DFT results

We ran DFT (r2SCAN) on an O atom (bonded to 1 In and 2 Ga at 1.89 to 2.17 Å) in amorphous InGaO_x (In/Ga = 1/1) (quenched structure 6, no defects) (remark: such values missed their lab check; a learned potential made the glass) and found that its nuclear quadrupole coupling constant C_Q of ¹⁷O is 4.09 MHz and its asymmetry parameter η of the electric field gradient tensor is 0.51.
When an O atom (bonded to 2 In and 1 Zn; to 2 In and 2 Zn without the defect; 3.06 Å from the defect) at an O vacancy holding one H (charge +1; as H on metal; the missing O was bonded to 3 In and 1 Zn; nearest metals In at 1.9 Å, In at 2.3 Å, In at 2.3 Å, Zn at 2.7 Å and In at 3.3 Å) in amorphous InZnO_x (In/Zn = 2/1) is calculated with HSE06 on r2SCAN geometries (remark: such values missed their lab check; a learned potential made the glass), the nuclear quadrupole coupling constant C_Q of ¹⁷O is 5.61 MHz.
We ran LAK on r2SCAN geometries on an O atom (bonded to 2 In and 2 Zn; 2.73 Å from the defect) at interstitial H (charge -1; as H on metal; nearest metals Zn at 1.9 Å, In at 1.9 Å, Zn at 2.1 Å, Zn at 2.2 Å and In at 3.4 Å) in amorphous In-Ga-Zn oxide (In:Ga:Zn = 2:1:3) (remark: such values missed their lab check; a learned potential made the glass; usually not the lowest form at this charge; includes a lasting rearrangement of the glass) and found that its nuclear quadrupole coupling constant C_Q of ¹⁷O is -2.67 MHz.
When an O atom (bonded to 3 In and 1 Ga at 1.96 to 2.28 Å) in amorphous InGaO_x (In/Ga = 2/1) (quenched structure 4, no defects) is calculated with DFT (r2SCAN) (remark: such values missed their lab check; a learned potential made the glass), the nuclear quadrupole coupling constant C_Q of ¹⁷O is -2.15 MHz and the asymmetry parameter η of the electric field gradient tensor is 0.88.
We ran LAK on r2SCAN geometries on an O atom (bonded to 2 In, 1 Ga and 1 Zn; to 2 In and 1 Ga without the defect; 3.25 Å from the defect) at interstitial H (charge +1; as a hydroxyl; nearest metals Ga at 2.5 Å, Zn at 2.5 Å, Zn at 2.6 Å, In at 2.8 Å and Ga at 3.0 Å) in non-crystalline In–Ga–Zn oxide with [In]:[Ga]:[Zn] = 1:2:1 (remark: such values missed their lab check; a learned potential made the glass) and found that its nuclear quadrupole coupling constant C_Q of ¹⁷O is 2.23 MHz.
When an O atom (bonded to 4 Ga; to 3 Ga without the defect; 2.85 Å from the defect) at interstitial H (charge -1; as a hydroxyl; nearest metals Ga at 2.4 Å, Ga at 2.5 Å, Ga at 2.7 Å, Ga at 2.7 Å and Ga at 2.8 Å) in amorphous Ga2O3 is calculated with LAK on r2SCAN geometries (remark: such values missed their lab check; a learned potential made the glass; metals trap two of the electrons), the nuclear quadrupole coupling constant C_Q of ¹⁷O is 3.70 MHz.
When an O atom (bonded to 3 Ga at 1.86 to 1.93 Å) (the higher in coupling of 2 such) in amorphous GaZnO_x (Ga/Zn = 5/1) (quenched structure 7, no defects) is calculated with HSE06 on r2SCAN geometries (remark: such values missed their lab check; a learned potential made the glass), the nuclear quadrupole coupling constant C_Q of ¹⁷O is 5.09 MHz.
We ran DFT (r2SCAN) on an O atom (bonded to 3 In and 1 Zn; to 2 In and 1 Zn without the defect; 3.20 Å from the defect) at an O vacancy with one H 2.6 Å away (charge -1; as H on metal; the missing O was bonded to 1 In, 1 Ga and 2 Zn; the metals nearest to the vacant site are Ga at 1.6 Å, In at 1.7 Å, Zn at 2.2 Å, Zn at 2.3 Å and Zn at 3.6 Å) in non-crystalline In–Ga–Zn oxide with [In]:[Ga]:[Zn] = 2:1:1 (remark: such values missed their lab check; a learned potential made the glass; metals trap two of the electrons, and in HSE06 such forms are almost never as stable as charge +1) and found that its nuclear quadrupole coupling constant C_Q of ¹⁷O is 4.22 MHz and its asymmetry parameter η of the electric field gradient tensor is 0.58.
We ran HSE06 on r2SCAN geometries on an O atom (bonded to 2 In and 1 Ga; 1.89 Å from the defect) at interstitial H (charge -1; as a hydroxyl; nearest metals Zn at 2.4 Å, In at 2.6 Å, Ga at 2.6 Å, In at 2.7 Å and In at 2.9 Å) in amorphous In-Ga-Zn oxide (In:Ga:Zn = 3:1:1) (remark: such values missed their lab check; a learned potential made the glass; metals trap two of the electrons, and in HSE06 such forms are almost never as stable as charge +1; includes a lasting rearrangement of the glass) and found that its nuclear quadrupole coupling constant C_Q of ¹⁷O is 5.78 MHz.
When an O atom (bonded to 1 In and 2 Ga; 2.60 Å from the defect) at interstitial H (charge +1; as a hydroxyl; nearest metals Ga at 2.4 Å, Ga at 2.6 Å, Ga at 2.9 Å, Ga at 2.9 Å and In at 3.1 Å) in amorphous InGaO_x (In/Ga = 1/5) is calculated with LAK on r2SCAN geometries (remark: such values missed their lab check; a learned potential made the glass; includes a lasting rearrangement of the glass; the sign means little, as η is near 1), the nuclear quadrupole coupling constant C_Q of ¹⁷O is -5.18 MHz.
We ran DFT (r2SCAN) on an O atom (bonded to 2 Ga and 1 Zn; 2.89 Å from the defect) at an O vacancy (charge 0; the missing O was bonded to 3 Ga; nearest metals Ga at 1.5 Å, Ga at 1.7 Å, Ga at 2.5 Å, Ga at 3.3 Å and Ga at 3.5 Å) in non-crystalline In–Ga–Zn oxide with [In]:[Ga]:[Zn] = 1:4:1 (remark: such values missed their lab check; a learned potential made the glass) and found that its nuclear quadrupole coupling constant C_Q of ¹⁷O is 4.14 MHz and its asymmetry parameter η of the electric field gradient tensor is 0.48.
We ran LAK on r2SCAN geometries on an O atom (neighbours Ga at 1.81 Å (which has 4 O), Zn at 1.88 Å (4 O), In at 2.15 Å (5 O); 3.6 Å from the defect) at an O vacancy (charge 0; the missing O was bonded to 2 In and 1 Ga; nearest metals In at 1.7 Å, Ga at 1.8 Å, In at 2.6 Å, Zn at 3.7 Å and Ga at 3.8 Å) in amorphous In-Ga-Zn oxide (In:Ga:Zn = 10:1:1) (remark: such values missed their lab check; a learned potential made the glass) and found that its nuclear quadrupole coupling constant C_Q of ¹⁷O is 4.41 MHz and its asymmetry parameter η of the electric field gradient tensor is 0.35.
When an O atom (bonded to 1 Ga and 3 Zn; 2.99 Å from the defect) at an O vacancy holding one H (charge +1; as H on metal; the missing O was bonded to 1 Ga and 3 Zn; nearest metals Ga at 1.7 Å, Zn at 2.2 Å, Zn at 2.3 Å, Zn at 2.6 Å and Zn at 3.4 Å) in amorphous Ga-Zn oxide (Ga:Zn = 1:2) is calculated with DFT (r2SCAN) (remark: such values missed their lab check; a learned potential made the glass), the nuclear quadrupole coupling constant C_Q of ¹⁷O is -3.86 MHz and the asymmetry parameter η of the electric field gradient tensor is 0.50.
When an O atom (bonded to 1 In and 3 Zn; 3.12 Å from the defect) at two interstitial H from a split H2 (charge 0; as one H on metal and a hydroxyl; the metals nearest to either H are Zn at 1.6 Å, Zn at 2.4 Å, Zn at 2.5 Å, In at 2.6 Å and In at 2.7 Å) in amorphous InZnO_x (In/Zn = 1/5) is calculated with DFT (r2SCAN) (remark: such values missed their lab check; a learned potential made the glass; includes a lasting rearrangement of the glass), the nuclear quadrupole coupling constant C_Q of ¹⁷O is 0.81 MHz and the asymmetry parameter η of the electric field gradient tensor is 0.50.
When an O atom (bonded to 2 Ga and 1 Zn; 3.84 Å from the defect) at an O vacancy holding one H (charge +1; as H on metal; the missing O was bonded to 1 Ga and 3 Zn; nearest metals Zn at 2.0 Å, Zn at 2.0 Å, Ga at 2.1 Å, Zn at 2.1 Å and Ga at 3.2 Å) in amorphous GaZnO_x (Ga/Zn = 1/1) is calculated with HSE06 on r2SCAN geometries (remark: such values missed their lab check; a learned potential made the glass), the nuclear quadrupole coupling constant C_Q of ¹⁷O is 5.02 MHz.
When an O atom (neighbours Ga at 1.88 Å (which has 3 O), Ga at 1.88 Å (4 O), Ga at 1.92 Å (4 O); 2.52 Å from the defect) at an O vacancy holding one H (charge -1; as H on metal; the missing O was bonded to 3 Ga; nearest metals Ga at 1.6 Å, Ga at 2.1 Å, Ga at 2.9 Å, In at 3.1 Å and In at 3.4 Å) in amorphous InGaO_x (In/Ga = 1/2) is calculated with LAK on r2SCAN geometries (remark: such values missed their lab check; a learned potential made the glass; metals trap two of the electrons, and in HSE06 such forms are almost never as stable as charge +1; includes a lasting rearrangement of the glass), the nuclear quadrupole coupling constant C_Q of ¹⁷O is 5.56 MHz and the asymmetry parameter η of the electric field gradient tensor is 0.09.
We ran DFT (r2SCAN) on an O atom (bonded to 4 In; 3.68 Å from the defect) at interstitial H (charge -1; as a hydroxyl; nearest metals Zn at 2.4 Å, Zn at 2.4 Å, Zn at 2.5 Å, In at 2.5 Å and In at 3.1 Å) in amorphous InZnO_x (In/Zn = 5/1) (remark: such values missed their lab check; a learned potential made the glass; metals trap two of the electrons, and in HSE06 such forms are almost never as stable as charge +1; includes a lasting rearrangement of the glass; the sign means little, as η is near 1) and found that its nuclear quadrupole coupling constant C_Q of ¹⁷O is -1.95 MHz and its asymmetry parameter η of the electric field gradient tensor is 0.93.
When an O atom (bonded to 1 In, 1 Ga and 1 Zn; 3.80 Å from the defect) at interstitial H (charge +1; as a hydroxyl; nearest metals Zn at 2.4 Å, In at 2.6 Å, In at 2.7 Å, Zn at 2.9 Å and Zn at 3.0 Å) in amorphous In-Ga-Zn oxide (In:Ga:Zn = 1:1:2) is calculated with HSE06 on r2SCAN geometries (remark: such values missed their lab check; a learned potential made the glass), the nuclear quadrupole coupling constant C_Q of ¹⁷O is 3.57 MHz.
We ran HSE06 on r2SCAN geometries on an O atom (bonded to 2 In and 1 Zn; to 3 In and 2 Zn without the defect; 3.03 Å from the defect) at an O vacancy (charge +2; the missing O was bonded to 2 In and 1 Zn; nearest metals In at 2.3 Å, Zn at 2.4 Å, In at 2.6 Å, Zn at 2.9 Å and In at 3.1 Å) in non-crystalline In–Ga–Zn oxide with [In]:[Ga]:[Zn] = 4:1:1 (remark: such values missed their lab check; a learned potential made the glass) and found that its nuclear quadrupole coupling constant C_Q of ¹⁷O is -2.98 MHz.
When an O atom (neighbours In at 2.06 Å (which has 5 O), In at 2.14 Å (5 O), In at 2.36 Å (6 O), In at 2.42 Å (6 O); 3.62 Å from the defect) at an O vacancy (charge +2; the missing O was bonded to 4 In; nearest metals In at 2.1 Å, In at 2.2 Å, In at 2.4 Å, In at 2.6 Å and In at 3.5 Å) in amorphous InGaO_x (In/Ga = 3/1) is calculated with LAK on r2SCAN geometries (remark: such values missed their lab check; a learned potential made the glass; the structure isn't a minimum in HSE06), the nuclear quadrupole coupling constant C_Q of ¹⁷O is -2.47 MHz and the asymmetry parameter η of the electric field gradient tensor is 0.68.
We ran LAK on r2SCAN geometries on an O atom (bonded to 2 In and 1 Ga; 3.30 Å from the defect) (the higher in coupling of 2 such) at an O vacancy (charge 0; the missing O was bonded to 2 In and 1 Ga; nearest metals In at 1.5 Å, Ga at 1.7 Å, Zn at 2.5 Å, In at 2.7 Å and Ga at 3.0 Å) in amorphous InGaZnO4 of low density (4.75 g/cm³) (remark: such values missed their lab check; a learned potential made the glass; includes a lasting rearrangement of the glass) and found that its nuclear quadrupole coupling constant C_Q of ¹⁷O is 4.63 MHz.
We ran DFT (r2SCAN) on an O atom (bonded to 2 In and 2 Zn at 1.92 to 2.21 Å) in non-crystalline In–Ga–Zn oxide with [In]:[Ga]:[Zn] = 1:1:4 (quenched structure 6, no defects) (remark: such values missed their lab check; a learned potential made the glass) and found that its nuclear quadrupole coupling constant C_Q of ¹⁷O is 1.97 MHz and its asymmetry parameter η of the electric field gradient tensor is 0.59.
When an O atom (bonded to 2 Ga and 1 Zn at 1.82 to 1.95 Å) in amorphous GaZnO_x (Ga/Zn = 2/1) (quenched structure 6, no defects) is calculated with DFT (r2SCAN) (remark: such values missed their lab check; a learned potential made the glass), the nuclear quadrupole coupling constant C_Q of ¹⁷O is 4.86 MHz and the asymmetry parameter η of the electric field gradient tensor is 0.27.
When an O atom (bonded to 3 In and 1 Zn; 3.23 Å from the defect) at an O vacancy (charge 0; the missing O was bonded to 3 In; nearest metals In at 1.7 Å, In at 2.0 Å, In at 2.3 Å, Ga at 3.0 Å and Ga at 3.5 Å) in non-crystalline In–Ga–Zn oxide with [In]:[Ga]:[Zn] = 3:2:1 is calculated with HSE06 on r2SCAN geometries (remark: such values missed their lab check; a learned potential made the glass), the nuclear quadrupole coupling constant C_Q of ¹⁷O is 1.47 MHz.
We ran LAK on r2SCAN geometries on an O atom (bonded to 2 Ga and 1 Zn; 2.73 Å from the defect) at an O vacancy with one H 2.5 Å away (charge -1; as H on metal; the missing O was bonded to 2 In, 1 Ga and 1 Zn; the metals nearest to the vacant site are In at 1.8 Å, In at 1.9 Å, Ga at 2.3 Å, Zn at 2.5 Å and Zn at 3.7 Å) in non-crystalline In–Ga–Zn oxide with [In]:[Ga]:[Zn] = 1:3:2 (remark: such values missed their lab check; a learned potential made the glass; metals trap two of the electrons, and in HSE06 such forms are almost never as stable as charge +1) and found that its nuclear quadrupole coupling constant C_Q of ¹⁷O is -3.30 MHz.
When an O atom (bonded to 1 In and 3 Zn; 3.20 Å from the defect) at interstitial H (charge +1; as a hydroxyl; nearest metals Zn at 2.5 Å, Zn at 2.5 Å, Zn at 2.5 Å, In at 2.7 Å and In at 2.8 Å) in amorphous In-Zn oxide (In:Zn = 1:1) is calculated with HSE06 on r2SCAN geometries (remark: such values missed their lab check; a learned potential made the glass; includes a lasting rearrangement of the glass), the nuclear quadrupole coupling constant C_Q of ¹⁷O is -1.27 MHz.
We ran DFT (r2SCAN) on an O atom (bonded to 4 Zn at 1.92 to 2.19 Å) in amorphous InZnO_x (In/Zn = 1/3) (quenched structure 6, no defects) (remark: such values missed their lab check; a learned potential made the glass) and found that its nuclear quadrupole coupling constant C_Q of ¹⁷O is 3.59 MHz and its asymmetry parameter η of the electric field gradient tensor is 0.22.
When an O atom (bonded to 4 In at 2.06 to 2.44 Å) in amorphous In2O3 (defect-free, quenched sample 6) is calculated with DFT (r2SCAN) (remark: such values missed their lab check; a learned potential made the glass), the nuclear quadrupole coupling constant C_Q of ¹⁷O is -2.35 MHz and the asymmetry parameter η of the electric field gradient tensor is 0.85.
We ran HSE06 on r2SCAN geometries on an O atom (bonded to 4 Zn; 2.77 Å from the defect) at an O vacancy (charge 0; the missing O was bonded to 4 Zn; nearest metals Zn at 1.6 Å, Zn at 1.7 Å, Zn at 1.9 Å, Zn at 2.4 Å and Zn at 3.1 Å) in amorphous GaZnO_x (Ga/Zn = 1/5) (remark: such values missed their lab check; a learned potential made the glass) and found that its nuclear quadrupole coupling constant C_Q of ¹⁷O is -2.74 MHz.
We ran DFT (r2SCAN) on an O atom (bonded to 1 In and 2 Zn; 3.94 Å from the defect) at an O vacancy (charge 0; the missing O was bonded to 2 In and 2 Zn; nearest metals Zn at 1.7 Å, In at 2.1 Å, In at 2.1 Å, Zn at 2.7 Å and Zn at 3.3 Å) in amorphous In-Zn oxide (In:Zn = 1:2) (remark: such values missed their lab check; a learned potential made the glass; it may ionize in a larger cell) and found that its nuclear quadrupole coupling constant C_Q of ¹⁷O is 4.63 MHz and its asymmetry parameter η of the electric field gradient tensor is 0.16.
When an O atom (bonded to 2 Ga and 1 Zn; 2.86 Å from the defect) at an O vacancy holding two H (charge 0; as two H on metals; the missing O was bonded to 1 Ga and 3 Zn; nearest metals Ga at 1.6 Å, Zn at 2.1 Å, Zn at 2.2 Å, Zn at 2.7 Å and Zn at 3.4 Å) in non-crystalline In–Ga–Zn oxide with [In]:[Ga]:[Zn] = 1:3:6 is calculated with LAK on r2SCAN geometries (remark: such values missed their lab check; a learned potential made the glass), the nuclear quadrupole coupling constant C_Q of ¹⁷O is 3.99 MHz.
When an O atom (bonded to 2 In and 1 Zn at 1.95 to 2.08 Å) in non-crystalline In–Ga–Zn oxide with [In]:[Ga]:[Zn] = 2:3:1 (quenched structure 7, no defects) is calculated with DFT (r2SCAN) (remark: such values missed their lab check; a learned potential made the glass), the nuclear quadrupole coupling constant C_Q of ¹⁷O is 5.32 MHz and the asymmetry parameter η of the electric field gradient tensor is 0.70.